{"formula": "ordered Zn0.5Hg0.5S0.5Se0.5", "sg": "R3m", "case": "+1% biaxial strain in (0001), no Poisson relaxation", "xc": "PET-OMAD-S+D3(BJ) (machine-learned potential)", "energy relative to the unstrained cell [meV/atom]": 2.079, "mean in-plane stress, positive in tension [GPa]": 1.408}
{"formula": "R8 silicon", "sg": "R-3", "case": "ε_biax = -2% in the (0001) plane", "xc": "PET-MAD-S 1.6 (machine-learned potential)", "energy relative to the unstrained cell [meV/atom]": 9.571, "mean in-plane stress, positive in tension [GPa]": -4.255}
{"formula": "cubic cesium lead tribromide", "case": "+1.6% strain along the [111] axis, no transverse cell relaxation", "xc": "MACE-MPA-0 (machine-learned potential)", "energy relative to the unstrained cell [meV/atom]": 0.907, "uniaxial stress, positive in tension [GPa]": 0.413}
{"formula": "Co3Pd", "sg": "R-3m", "case": "-3% biaxial strain in (0001), no Poisson relaxation", "xc": "EAM (force field)", "energy relative to the unstrained cell [meV/atom]": 31.36, "mean in-plane stress, positive in tension [GPa]": -14.86}
{"formula": "Fe6CoPt", "sg": "P4/mmm", "case": "+0.5% biaxial strain in the (001) plane", "xc": "PET-OMat-S (machine-learned potential)", "energy relative to the unstrained cell [meV/atom]": 0.316, "mean in-plane stress, positive in tension [GPa]": 0.828}
{"formula": "Fe2Co3Ni3", "sg": "P4mm", "case": "ε_biax = +3% in the (001) plane", "xc": "EAM (force field)", "energy relative to the unstrained cell [meV/atom]": 5.030, "mean in-plane stress, positive in tension [GPa]": 1.705}
{"formula": "FeCoPdNi", "sg": "Pmmm", "case": "+1.2% [001]/[100] shear strain", "xc": "EAM (force field)", "energy relative to the unstrained cell [meV/atom]": 0.462, "shear stress [GPa]": 1.001}
{"formula": "KSrCO3F", "sg": "P-6m2", "case": "+0.75% [0001] uniaxial strain", "xc": "DFT (PBEsol)", "energy relative to the unstrained cell [meV/atom]": 0.176, "uniaxial stress, positive in tension [GPa]": 0.733}
{"formula": "wurtzite GaN", "sg": "P63mc", "case": "+1% uniaxial strain along [1-100]", "xc": "GFN1-xTB (tight binding)", "energy relative to the unstrained cell [meV/atom]": 0.597, "uniaxial stress, positive in tension [GPa]": 1.466}
{"formula": "rutile (titania)", "case": "-2% [001] uniaxial strain", "xc": "GFN1-xTB (tight binding)", "energy relative to the unstrained cell [meV/atom]": 3.161, "uniaxial stress, positive in tension [GPa]": -5.558}
{"formula": "TaPtS3Se", "case": "sheet, +1% biaxial strain in its plane", "xc": "MACE-MPA-0 (machine-learned potential)", "energy relative to the unstrained cell [meV/atom]": 2.353, "mean in-plane stress, positive in tension [N/m]": 1.057}
{"formula": "Na2SnWO6", "sg": "R-3", "case": "+1.5% biaxial strain in (0001), no Poisson relaxation", "xc": "DFT (PBEsol)", "energy relative to the unstrained cell [meV/atom]": 4.967, "mean in-plane stress, positive in tension [GPa]": 4.733}
{"formula": "ordered TiNb0.5Ta0.5Si2", "sg": "Pmmm", "case": "ε_biax = -0.8% in the (010) plane", "xc": "DFT (PBE)", "energy relative to the unstrained cell [meV/atom]": 2.510, "mean in-plane stress, positive in tension [GPa]": -3.014}
{"formula": "3C-silicon carbide", "case": "+2.4% [001] uniaxial strain", "xc": "Tersoff (force field)", "energy relative to the unstrained cell [meV/atom]": 6.623, "uniaxial stress, positive in tension [GPa]": 9.043}
{"formula": "TiCrC2", "sg": "R-3m", "case": "+1.6% biaxial strain in the (11-20) plane, other dimensions held", "xc": "SevenNet-l3i5 (machine-learned potential)", "energy relative to the unstrained cell [meV/atom]": 8.129, "mean in-plane stress, positive in tension [GPa]": 8.508}
{"formula": "ordered Ge0.25Si0.75O2", "sg": "P2/m", "case": "ε_biax = +3% in the (001) plane", "xc": "rigid-ion Morse (force field)", "energy relative to the unstrained cell [meV/atom]": 26.98, "mean in-plane stress, positive in tension [GPa]": 16.11}
{"formula": "lead(II) selenide", "case": "2D sheet, in-plane ε_xx = ε_yy = +4.8%", "xc": "DFT (PBEsol)", "energy relative to the unstrained cell [meV/atom]": 47.22, "mean in-plane stress, positive in tension [N/m]": 2.944}
{"formula": "CsRbTeI6", "sg": "F-43m", "case": "+3% [001] uniaxial strain", "xc": "DFT (PBE)", "energy relative to the unstrained cell [meV/atom]": 1.005, "uniaxial stress, positive in tension [GPa]": 0.229}
{"formula": "PdAu2In3", "sg": "Cmmm", "case": "ε_biax = -1% in the (100) plane", "xc": "PET-OMAD-S (machine-learned potential)", "remark": "doubtful: it relaxed to a cell whose proportions differ from the given one's by over 8%", "energy relative to the unstrained cell [meV/atom]": 1.407, "mean in-plane stress, positive in tension [GPa]": -1.100}
{"formula": "Nb2CoInS2", "sg": "Pm", "case": "ε_biax = +1.5% in the (001) plane", "xc": "SevenNet-0 (machine-learned potential)", "energy relative to the unstrained cell [meV/atom]": 3.932, "mean in-plane stress, positive in tension [GPa]": 2.467}
{"formula": "Sn3Se5S", "case": "sheet, +3% biaxial strain in its plane", "xc": "SevenNet-l3i5 (machine-learned potential)", "energy relative to the unstrained cell [meV/atom]": 12.56, "mean in-plane stress, positive in tension [N/m]": 1.426}
{"formula": "Zn2InAlO5", "sg": "P63/mmc", "case": "+2% biaxial strain in the (0001) plane", "xc": "DFT (PBEsol)", "energy relative to the unstrained cell [meV/atom]": 7.351, "mean in-plane stress, positive in tension [GPa]": 5.023}
{"formula": "1T-hafnium diselenide", "sg": "P-3m1", "case": "-4.5% biaxial strain in (0001), no Poisson relaxation", "xc": "MACE-MPA-0+D3(BJ) (machine-learned potential)", "energy relative to the unstrained cell [meV/atom]": 44.03, "mean in-plane stress, positive in tension [GPa]": -7.433}
{"formula": "Ba2TiSnO6", "sg": "P4/mmm", "case": "+2% biaxial strain in (100), no Poisson relaxation", "xc": "PET-OMat-S+D3(BJ) (machine-learned potential)", "energy relative to the unstrained cell [meV/atom]": 11.97, "mean in-plane stress, positive in tension [GPa]": 6.690}
{"formula": "Na4TeO5", "sg": "P-1", "case": "ε_biax = +3.6% in the (001) plane", "xc": "DFT (PBEsol)", "energy relative to the unstrained cell [meV/atom]": 10.30, "mean in-plane stress, positive in tension [GPa]": 3.551}
{"formula": "CoPt2Ni", "sg": "Cmmm", "case": "ε_biax = +1.5% in the (100) plane", "xc": "EAM (force field)", "remark": "not the ground state", "energy relative to the unstrained cell [meV/atom]": 5.071, "mean in-plane stress, positive in tension [GPa]": 4.265}
{"formula": "ordered Hf0.4Zr0.6O2", "sg": "I4/mmm", "case": "ε_biax = +1.2% in the (001) plane", "xc": "MACE-MPA-0 (machine-learned potential)", "energy relative to the unstrained cell [meV/atom]": 5.847, "mean in-plane stress, positive in tension [GPa]": 6.826}
{"formula": "low quartz (silicon dioxide)", "case": "ε_biax = -1% in the (0001) plane", "xc": "DFT-LDA", "energy relative to the unstrained cell [meV/atom]": 0.986, "mean in-plane stress, positive in tension [GPa]": -0.876}
{"formula": "ordered Hf0.5Zr0.5SeTe", "case": "2D sheet, uniaxially strained by +3% along a shortest lattice vector", "xc": "DFT (PBE)", "energy relative to the unstrained cell [meV/atom]": 5.755, "uniaxial stress, positive in tension [N/m]": 1.419}
{"formula": "InAgTe2", "sg": "P-421m", "case": "ε_biax = +1.5% in the (100) plane", "xc": "DFT (PBE)", "energy relative to the unstrained cell [meV/atom]": 1.702, "mean in-plane stress, positive in tension [GPa]": 0.606}
{"formula": "Fe3CoNi2", "sg": "P4/mmm", "case": "+1% biaxial strain in the (001) plane", "xc": "SevenNet-0 (machine-learned potential)", "energy relative to the unstrained cell [meV/atom]": 1.072, "mean in-plane stress, positive in tension [GPa]": 1.458}
{"formula": "Mg2CdZn3O6", "sg": "Pmmm", "case": "+1.6% biaxial strain in (001), no Poisson relaxation", "xc": "r2SCAN meta-GGA", "energy relative to the unstrained cell [meV/atom]": 6.491, "mean in-plane stress, positive in tension [GPa]": 6.227}